DFT results

## MgO (magnesium oxide), O_i center, total magnetization (μB): 1 for q = -1, 0 for q = -2
HISS results
remark: one charge is never the lowest (negative U); one vibration describes it poorly; such barriers missed their lab check, and real ones can be far lower
Eb,n (classical, CC diagram, q = -1 before capture): 0.03 eV
Eb (Marcus), electron capture, q = -1: 0.01 eV
hole capture barrier from Marcus theory (initial charge state -2): 0.56 eV